DFT results

dissociative electron attachment to gas-phase ReF2 yielding F⁻ and ReF by PBE0-D3(BJ)//ωB97X-D3(BJ) (remark: not checked against measurements; a ground state's spin is unsure) => 0 K thermochemical threshold energy 2.23 eV
the gas-phase ion-pair formation e⁻ + Mo(C6H6)(CO) → Mo(C6H6)⁻ + CO⁺ + e⁻ by r²SCAN-D4//ωB97X-D3(BJ) (remark: not checked against measurements) => 0 K thermochemical threshold energy 15.67 eV
gas-phase DEA pathway of SiCl(OH)3 with SiCl(OH)2⁻ as the ionic fragment and OH as the neutral fragment by PBE0-D3(BJ)//ωB97X-D3(BJ) (remark: not checked against measurements) => 0 K thermochemical threshold energy 3.62 eV
the gas-phase dissociative ionization e⁻ + SnO(OH)2 → SnO(OH) + OH⁺ + 2 e⁻ by B2GP-PLYP-D3(BJ)//ωB97X-D3(BJ) (remark: not checked against measurements) => 0 K thermochemical threshold energy 15.95 eV
the gas-phase dissociative ionization e⁻ + SiHCl2I → SiCl2I⁺ + H + 2 e⁻ by PBE0-D3(BJ)//ωB97X-D3(BJ) (remark: not checked against measurements) => 0 K thermochemical threshold energy 11.24 eV
gas-phase dissociative electron attachment e⁻ + GaMe2(CH2SiMe3) → GaMe2⁻ + CH2SiMe3 by ωB97M-V//ωB97X-D3(BJ) (remark: not checked against measurements) => 0 K thermochemical threshold energy 2.33 eV
the gas-phase dissociative electron attachment e⁻ + ZnCl2(C2H4) → ZnCl2⁻ + C2H4 by PBE0-D3(BJ)//ωB97X-D3(BJ) (remark: not checked against measurements) => 0 K thermochemical threshold energy -0.79 eV
gas-phase ion-pair formation e⁻ + Ni(CO)3(PMe3) → Ni(CO)2(PMe3)⁻ + CO⁺ + e⁻ by r²SCAN-D4//ωB97X-D3(BJ) (remark: not checked against measurements; the double hybrid and the other functionals disagree) => 0 K thermochemical threshold energy 14.74 eV
gas-phase dissociative ionization e⁻ + AlMe2Br → AlMeBr + CH3⁺ + 2 e⁻ by B2GP-PLYP-D3(BJ)//ωB97X-D3(BJ) (remark: not checked against measurements) => 0 K thermochemical threshold energy 13.21 eV
the gas-phase ion-pair formation e⁻ + RuF2(CO) → RuF2⁻ + CO⁺ + e⁻ by ωB97M-V//ωB97X-D3(BJ) (remark: not checked against measurements) => 0 K thermochemical threshold energy 13.12 eV
gas-phase dissociative ionization e⁻ + MoCp2Me → MoCp2 + CH3⁺ + 2 e⁻ by PBE0-D3(BJ)//ωB97X-D3(BJ) (remark: not checked against measurements) => 0 K thermochemical threshold energy 11.72 eV
ionizing electron–Sb(SH)2 collision producing Sb(SH) + SH⁺ + 2e in the gas phase by ωB97M-V//ωB97X-D3(BJ) (remark: not checked against measurements) => 0 K thermochemical threshold energy 12.83 eV
gas-phase dissociative ionization e⁻ + ZnMe(SiMe3) → ZnMe⁺ + SiMe3 + 2 e⁻ by PBE0-D3(BJ)//ωB97X-D3(BJ) (remark: not checked against measurements) => 0 K thermochemical threshold energy 10.09 eV
the gas-phase dissociative electron attachment e⁻ + TaO(OMe)2 → Ta(OMe)2 + O⁻ by CCSD(T)//ωB97X-D3(BJ) (remark: not checked against measurements; a ground state's spin is unsure) => 0 K thermochemical threshold energy 6.30 eV
dissociative attachment of a free electron to ClO3F (gas phase, products ClO3⁻ and F) by B2GP-PLYP-D3(BJ)//ωB97X-D3(BJ) (remark: not checked against measurements) => 0 K thermochemical threshold energy -1.47 eV
the gas-phase dissociative electron attachment e⁻ + BCl3(OMe2) → BCl2(OMe2) + Cl⁻ by r²SCAN-D4//ωB97X-D3(BJ) (remark: not checked against measurements) => 0 K thermochemical threshold energy 1.17 eV
the gas-phase dissociative electron attachment e⁻ + GaH3(OMe2) → GaH2(OMe2)⁻ (as loosely held pieces) + H by PBE0-D3(BJ)//ωB97X-D3(BJ) (remark: not checked against measurements) => 0 K thermochemical threshold energy 2.52 eV
gas-phase ion-pair formation e⁻ + BMe2(NHMe) → BMe2⁺ + NHMe⁻ + e⁻ by CCSD(T)//ωB97X-D3(BJ) (remark: not checked against measurements) => 0 K thermochemical threshold energy 11.23 eV
the gas-phase dissociative electron attachment e⁻ + c-C4F8O → C4F7O⁻ (SMILES F[C]1OC(F)(F)C(F)(F)C1(F)F) + F, parent molecule: octafluorotetrahydrofuran by PBE0-D3(BJ)//ωB97X-D3(BJ) (remark: not checked against measurements) => 0 K thermochemical threshold energy 2.99 eV
gas-phase dissociative ionization e⁻ + SH(NEt2) → SH⁺ + NEt2 + 2 e⁻ by CCSD(T)//ωB97X-D3(BJ) (remark: not checked against measurements) => 0 K thermochemical threshold energy 12.85 eV
the gas-phase dissociative ionization e⁻ + Mo(EtCp)(CO)(NO) → Mo(CO)(NO) + EtCp⁺ + 2 e⁻ by B2GP-PLYP-D3(BJ)//ωB97X-D3(BJ) (remark: not checked against measurements; the double hybrid and the other functionals disagree; a ground state's spin is unsure; spin-contaminated) => 0 K thermochemical threshold energy 13.50 eV
dissociative electron ionisation of an isolated IrI3 molecule giving neutral IrI2, I⁺ and 2 outgoing electrons by B2GP-PLYP-D3(BJ)//ωB97X-D3(BJ) (remark: not checked against measurements; includes a large, rough spin-orbit shift; a ground state's spin is unsure) => 0 K thermochemical threshold energy 12.08 eV
gas-phase DEA pathway of RhH(CO)4 with RhH(CO)3⁻ as the ionic fragment and CO as the neutral fragment by PBE0-D3(BJ)//ωB97X-D3(BJ) (remark: not checked against measurements) => 0 K thermochemical threshold energy -0.39 eV
gas-phase dissociative electron attachment e⁻ + Rh(C5Me5)(CO) → Rh(C5Me5)⁻ + CO by r²SCAN-D4//ωB97X-D3(BJ) (remark: not checked against measurements; a ground state's spin is unsure) => 0 K thermochemical threshold energy 1.74 eV